Computed values

Compound; System; Functional; Remark; Result
amorphous SiO2 surface with an OH density of 4.1 nm⁻²; "reaction O-H* + Mo(C6H6)2 → O-Mo(C6H6)(C6H6·H)* at a full inhibitor layer of bis(dimethylamino)dimethylsilane (bound by SiMe2(NMe2)2 + H* → SiC4H12N* + C2H7N; 2.1 per nm²), less one molecule per cell,, 10 Pa gas pressure, 1.45 nm² cell"; transition-state theory on rev-vdW-DF2//r2SCAN+rVV10; "not checked against measurements; a spectator ligand has slipped on or left its metal; one patch of a glass that a learned potential made; the reference layer relaxed to a lower form; the slab has a lower form; with estimated vibrations"; "Arrhenius activation energy of the surface reaction starting from the adsorbed state at 250 °C 1.86 eV; log10(k/s⁻¹) from the adsorbed state at 250 °C -5.9; log10 k_r (reverse reaction, k_r in s⁻¹) at 250 °C -0.7"
amorphous InGaZnO4 (a-InGaZnO4); "Ga atom (bonded to 5 O; 3.92 Å from the defect) at an O vacancy (charge 0; the missing O was bonded to 1 Ga and 2 Zn; nearest metals Ga at 1.5 Å, Zn at 1.5 Å, Zn at 2.2 Å, Ga at 3.2 Å and Ga at 3.6 Å)"; r2SCAN; "such values missed their lab check; a learned potential made the glass"; "⁷¹Ga quadrupolar coupling constant C_Q 21.0 MHz; EFG asymmetry parameter η 0.62"